{"compound": "amorphous SiO2 with 4.1 OH per 100 Å² of surface", "system": "reaction O-H* + WF6 → O-WF5* + HF at a full inhibitor layer of acetic acid (bound by AcOH + OH* → C2H3O2* + H2O; 3.4 per nm²), less one molecule per cell,, 1.45 nm² of surface per supercell", "method": "ωB97M-V//r2SCAN+rVV10", "remark": "not checked against measurements; one patch of a glass that a learned potential made; the slab has a lower form", "saddle-point energy relative to the isolated reactants [eV]": 0.51, "ΔE‡ (from the adsorbed state) [eV]": 0.89, "change in transition-state energy on inhibition, inhibited minus uninhibited, most favourable site on each surface [eV]": 0.41, "energy of the adsorbed products relative to the separated reactants [eV]": -0.47, "ΔE, separated reactants → separated products [eV]": -0.06}
{"compound": "amorphous HfO2 with 6.7 OH per 100 Å² of surface", "system": "reaction O-H* + Ru(tmm)(CO)3 → O-Ru(CO)3(tmm·H)* (Ru(tmm)(CO)3 = tricarbonyl(trimethylenemethane)ruthenium) at a full inhibitor layer of ethanol (bound by EtOH + OH* → C2H5O* + H2O; 5.9 per nm²), less one molecule per cell,, 1.19 nm² of surface per supercell", "method": "HSE06-D3(BJ)//r2SCAN+rVV10", "remark": "not checked against measurements; from a constrained structure, not a true saddle; one patch of a glass that a learned potential made", "saddle-point energy relative to the isolated reactants [eV]": 1.75, "ΔE‡ (from the adsorbed state) [eV]": 2.43, "change in transition-state energy on inhibition, inhibited minus uninhibited, most favourable site on each surface [eV]": 1.35}
{"compound": "bare (110) face of tungsten", "system": "reaction [C5H7O2]* + Ru(tmm)(CO)3 → [C5H7O2]Ru(tmm)(CO)2* + CO (Ru(tmm)(CO)3 = tricarbonyl(trimethylenemethane)ruthenium) at a full inhibitor layer of acetylacetone (enol) (bound by Hacac → C5H7O2* + ½ H2; 2.7 per nm²), 1.48 nm² of surface per supercell", "method": "r2SCAN+rVV10", "remark": "not checked against measurements; a higher saddle may lie on the way; the top may be a constrained point on the way into the layer", "saddle-point energy relative to the isolated reactants [eV]": 2.16}
{"compound": "amorphous Al2O3 with 7.2 OH per 100 Å² of surface", "system": "reaction Ru(cymene)(chd) → Ru(cymene)* + chd (Ru(cymene)(chd) = (1,3-cyclohexadiene)(p-cymene)ruthenium), 1.11 nm² of surface per supercell", "method": "ωB97M-V//r2SCAN+rVV10", "remark": "r2SCAN+rVV10 missed its lab check on barriers; a lower path may exist; crowded by its periodic images; one patch of a glass that a learned potential made; the products lie above the transition state; the saddle may be that of another motion; the slab has a lower form", "saddle-point energy relative to the isolated reactants [eV]": 0.18}
{"compound": "bare Ru(0001)", "system": "reaction RuO4 → RuO3* + O* at a full inhibitor layer of butylamine (bound by BuNH2 → C4H10N* + ½ H2; 2.5 per nm²), 1.57 nm² cell", "method": "r2SCAN+rVV10", "remark": "not checked against measurements; from a constrained structure, not a true saddle", "saddle-point energy relative to the isolated reactants [eV]": -4.89, "ΔE‡ (from the adsorbed state) [eV]": 0.42, "change in transition-state energy on inhibition, inhibited minus uninhibited, most favourable site on each surface [eV]": 0.37}
{"compound": "a-AlN", "system": "reaction Al-N + H2 → Al-H + H-N of one molecule with one Al-N bond, for a single typical 1.9 Å bond, target Al 4-fold coordinated by N, leaving N 4-fold by Al at 112°, 116° and 121° to the bond", "method": "rev-vdW-DF2 on r2SCAN+rVV10 geometries", "remark": "barely checked against measurements; a learned potential made the glass; probably about 0.2 eV too low, to judge by coupled cluster on molecules; the search is unsure in glasses with a metal; the attacked bond doesn't fully break", "barrier height ΔE‡ relative to the infinitely separated molecule and glass [eV]": 2.39, "activation energy relative to the molecule's lowest-energy state next to the bond [eV]": 1.19}
{"compound": "a-Si3N4 with 4.3 NH2/nm² and 4.3 NH/nm²", "system": "reaction RuCpEt(CO)2 → RuC9H10O2* (in which the surface's Si-N bond parts; RuCpEt(CO)2 = dicarbonyl(cyclopentadienyl)(ethyl)ruthenium) at a full inhibitor layer of acetic acid (bound by AcOH + NH2* → C2H3O2* + NH3; 4.3 per nm²), less one molecule per cell,, 1.16 nm² of surface per supercell", "method": "rev-vdW-DF2//r2SCAN+rVV10", "remark": "not checked against measurements; its edge-sharing tetrahedra may be unusually reactive; one patch of a glass that a learned potential made; the slab has a lower form", "saddle-point energy relative to the isolated reactants [eV]": 0.73, "ΔE‡ (from the adsorbed state) [eV]": 1.45, "change in transition-state energy on inhibition, inhibited minus uninhibited, most favourable site on each surface [eV]": 0.34, "energy of the adsorbed products relative to the separated reactants [eV]": -0.59}
{"compound": "amorphous MoO3 surface bearing 4.1 OH groups per square nanometer, a model of the native oxide on Mo metal", "system": "reaction O-[C3H9Si]* + HfCl4 → O-HfCl3* + [C3H9Si]Cl at a full inhibitor layer of (dimethylamino)trimethylsilane (bound by SiMe3(NMe2) + H* → SiC3H9* + C2H7N; 2.7 per nm²), 1.46 nm² of surface per supercell", "method": "optB88-vdW//r2SCAN+rVV10", "remark": "not checked against measurements; an unconfirmed saddle; one patch of a glass that a learned potential made", "saddle-point energy relative to the isolated reactants [eV]": 0.44, "ΔE‡ (from the adsorbed state) [eV]": 1.48}
{"compound": "clean TiN(100)", "system": "reaction RuO4 → RuO3* + O* at a full inhibitor layer of benzotriazole (bound by benzotriazole → C6H4N3* + ½ H2; 5.0 per nm²), 1.78 nm² of surface per supercell", "method": "optB88-vdW//r2SCAN+rVV10", "remark": "not checked against measurements; the top may be a constrained point on the way into the layer", "saddle-point energy relative to the isolated reactants [eV]": 2.38, "change in transition-state energy on inhibition, inhibited minus uninhibited, most favourable site on each surface [eV]": 8.45}
{"compound": "OSG (SiCOH) with one methyl group per three Si atoms (modeled as Si30C10O55H30)", "system": "reaction Si-O + HF → Si-F + H-O of one molecule with one Si-O bond, one bond selected for low ETS, r = 1.63 Å, CN(attacked Si) = 4 O, CN(leaving O) = 2 Si, θ(Si–O–Si) = 127°", "method": "PBE0-D3(BJ) on r2SCAN+rVV10 geometries", "remark": "barely checked against measurements; the glass is a bond-switching model; probably about 0.2 eV too low, to judge by coupled cluster on molecules", "barrier height ΔE‡ relative to the infinitely separated molecule and glass [eV]": 0.74, "activation energy relative to the molecule's lowest-energy state next to the bond [eV]": 1.24}
{"compound": "bare Cu(111)", "system": "reaction Ru(dmbd)(CO)3 → Ru(dmbd)(CO)2* + CO* (Ru(dmbd)(CO)3 = tricarbonyl(2,3-dimethylbutadiene)ruthenium) at a full inhibitor layer of acetylacetone (enol) (bound by Hacac → C5H7O2* + ½ H2; 2.7 per nm²), less one molecule per cell,, 1.48 nm² cell", "method": "rev-vdW-DF2//r2SCAN+rVV10", "remark": "not checked against measurements; from a constrained structure, not a true saddle; the inhibitors move aside, over an unknown barrier", "saddle-point energy relative to the isolated reactants [eV]": -0.30, "ΔE‡ (from the adsorbed state) [eV]": 0.51}